{"formula": "ZrTi5C6", "sg": "P-3m1, No. 164", "case": "N_C center (site 1 of 3), 1 in 24", "xc": "LDA", "remark": "doubtful: it includes the strain energy of another functional's geometry", "substitution energy [eV]": -3.11}
{"formula": "Mg2HgZnTe4", "sg": "P-4m2, No. 115", "case": "In_Zn center, 1 in 4", "xc": "BLYP", "remark": "doubtful: it includes the strain energy of another functional's geometry", "substitution energy [eV]": 0.52}
{"formula": "lanthanum disilicate (La2Si2O7)", "sg": "P1, No. 1", "case": "N_O center (site 11 of 14), 1 in 28", "xc": "AM05", "remark": "doubtful: it includes the strain energy of another functional's geometry", "substitution energy [eV]": 5.32}
{"formula": "Mg3NbCo8", "sg": "P3m1, No. 156", "case": "Cd_Mg center (next to 12 Co, 3 Mg and 1 Nb), 1 in 9", "xc": "PBEsol", "substitution energy [eV]": 0.39}